We ran DFT-r2SCAN on SnK2SeTe in P21/m and found that its average distance from Sn to the nearest atom is 2.582 Å.